DFT results

- Nb5Se4 in I4/m, no. 87, lithium replacing niobium (7-fold site), 1 in 15: DFT-r2SCAN substitution energy -0.9 eV
- tetragonal rutile SnO2, bromine replacing oxygen, 1 in 16: BEEF-vdW (remark: doubtful: it includes the strain energy of another functional's geometry) substitution energy 4.3 eV
- Sn2TiO4 in P4_2/mbc, no. 135, hafnium replacing tin, 1 in 8: MACE-MPA-0 (machine-learned potential) substitution energy -2.7 eV
- InAl3B2As6 in P1, Ga substituting for Al (site 2 of 3), 1 in 6: WC (remark: doubtful: it includes the strain energy of another functional's geometry) substitution energy 0.3 eV